When an O atom (bonded to 1 In, 1 Ga and 1 Zn; to 1 In, 2 Ga and 1 Zn without the defect; 2.94 Å from the defect) at an O vacancy (charge +2; the missing O was bonded to 1 In, 1 Ga and 2 Zn; nearest metals Zn at 2.1 Å, In at 2.5 Å, Ga at 2.6 Å, Zn at 2.7 Å and Zn at 3.5 Å) in amorphous multicomponent oxide with In, Ga and Zn cations in a mole ratio of 4:2:3 is calculated with HSE06 on r2SCAN geometries (remark: such values missed their lab check; a learned potential made the glass; includes a lasting rearrangement of the glass), the quadrupole coupling C_Q of ¹⁷O is 5.15 MHz. We ran rev-vdW-DF2 with spin-orbit coupling on a bilayer of GaSe-type Ga2SSe (Se-Ga-Ga-S from the bottom) on H-MoTe2 in AbA CaaC stacking (sites lettered from the bottom, anions in capitals, strained to a common lattice) (remark: not checked against measurements) and found that its valence band maximum relative to the vacuum above (at K) is -5.235 eV, its share of the valence band maximum on layer 1 from the bottom is 100 %, its share of the valence band maximum on layer 2 from the bottom is 0.00 %, its conduction band minimum relative to the vacuum above (at K) is -4.408 eV, its share of the conduction band minimum on layer 1 from the bottom is 100 % and its share of the conduction band minimum on layer 2 from the bottom is 0.00 %. We ran r2SCAN ΔSCF on r2SCAN+rVV10 geometries on a Si atom (in C4H12NOSi; bonded to O, N and C, and to O of the surface) of the adsorbed product of the step O-SiMe2(NMe2)* + N2O → O-SiMe(NMe2)(OMe)* + N2 (earlier: SiMe2(NMe2)2 binds at O-H and loses NMe2 as HNMe2) on α-cristobalite SiO2(101) with 4.9 single silanols per nm² (coverage 0.61 per nm²) (remark: not checked against measurements; the product may have lower forms) and found that its core-level Si 2p3/2 binding-energy shift (relative to Si bonded to 2 N and 2 C in gaseous SiMe2(NMe2)2) is 1.77 eV, its initial-state part of the Si 2p3/2 shift (relative to Si bonded to 2 N and 2 C in gaseous SiMe2(NMe2)2) is 2.09 eV and its final-state (screening) part of the Si 2p3/2 shift (relative to Si bonded to 2 N and 2 C in gaseous SiMe2(NMe2)2) is -0.32 eV. When the CTB on (10-12) in hexagonal Zn (P63/mmc) is calculated with PBEsol on r2SCAN geometries (remark: not checked against measurements), the fault energy is 163 mJ/m². We ran rev-vdW-DF2 on AlCl* on Al/Ir-terminated IrAl(110) and found that its zero-point energy change on adsorption is 0.05 eV, its net Bader charge on the adsorbate is 1.12 e, its work function change on adsorption (one adsorbate per 1.02 nm²) is 0.25 eV and its highest harmonic wavenumber of the adsorbate is 575 cm-1. When a surface Al atom (bonded to 6 Al, and to Cl of the adsorbate; 0.3 Å above the adsorbate-free surface's top heavy atom) beside intact adsorbed HfCl4 on bare Al(111) (coverage 0.91 per nm²) is calculated with PBEsol ΔSCF on r2SCAN+rVV10 geometries (remark: its lab check passed, but had no case like this), the core-level Al 2p3/2 binding energy (from the Fermi level, calibrated to one measured line) is 73.15 eV and the core-level Al 2p3/2 binding-energy shift (relative to the substrate's own line) is 0.51 eV. When Li adatom on free-standing monolayer 2H-WSe2 is calculated with DFT-HSE06 (remark: such sites, shapes and spins missed their lab check), the height of the Li atom above the sheet's outer atomic plane (charge 0) is 1.48 Å, the Bader charge of the Li atom (charge 0) is 0.89 e, the net spin moment (charge -1) is 0.0 μB, the distance from the Li atom to its nearest neighbour, Se (charge -1) is 2.43 Å, the height of the Li atom above the sheet's outer atomic plane (charge -1) is 1.48 Å and the Bader charge of the Li atom (charge -1) is 0.88 e. When an O atom (bonded to 1 In, 1 Ga and 1 Zn; 3.54 Å from the defect) at interstitial H (charge -1; as a hydroxyl; nearest metals Zn at 2.4 Å, In at 2.7 Å, Zn at 2.8 Å, In at 2.9 Å and In at 2.9 Å) in InGaZnO4 in a low-density amorphous state at 5.24 g/cm³ is calculated with DFT-r2SCAN (remark: not checked against measurements; a learned potential made the glass; it may ionize in a larger cell; metals trap two of the electrons, and in HSE06 such forms are almost never as stable as charge +1; without the cell's charged background, about 0.2 eV higher per unit of positive charge; with the core hole its sign may differ), the initial-state O 1s binding-energy shift (relative to its element's mean in the defect-free film) is 0.00 eV and the initial-state O 1s binding-energy shift (relative to the same atom without the defect) is -0.11 eV.